Calculated properties

Crystal; Symmetry; Functional; Result
Ti2Ir2BiSb; P-4m2, no. 115; PBEsol+DMFT; "maximum dynamically screened moment of a d shell in the paramagnetic state 0.035 μ_B; max. instantaneous d moment 1.578 μ_B"
BaRh2Zn; R-3m, no. 166; PBEsol+DMFT; "maximum dynamically screened moment of a d shell in the paramagnetic state 0.111 μ_B; max. instantaneous d moment 1.100 μ_B; ratio of the quasiparticle effective mass to the band mass 1.234"
Zr6NiGa2; P-62m; PBEsol+DMFT; "maximum dynamically screened moment of a d shell in the paramagnetic state 0.029 μ_B; max. instantaneous d moment 1.067 μ_B; ratio of the quasiparticle effective mass to the band mass 1.012"
Hf2PdSb3; P-4m2, no. 115; PBEsol+DMFT; "maximum dynamically screened moment of a d shell in the paramagnetic state 0.022 μ_B; max. instantaneous d moment 0.759 μ_B; ratio of the quasiparticle effective mass to the band mass 1.007"